crystal, space group, theory, result
triclinic BaCuC2O6, No. 2, r2SCAN shifted to the HSE06 gap, refractive index in the long-wavelength limit 1.69; clamped-ion dielectric permittivity ε(∞) 2.84; 589 nm refractive index 1.71; long-wavelength birefringence 0.221; birefringence value (Δn) at λ = 589 nm 0.246; V_d 36
orthorhombic IrSc3, No. 62, r2SCAN, Sc 3d electron count per atom (filled states) 1.8; mean energy of the filled scandium 3d states measured from the Fermi level -1.80 eV; Ir 5d electron count per atom (filled states) 8.1; mean energy of the filled iridium 5d states measured from the Fermi level -3.17 eV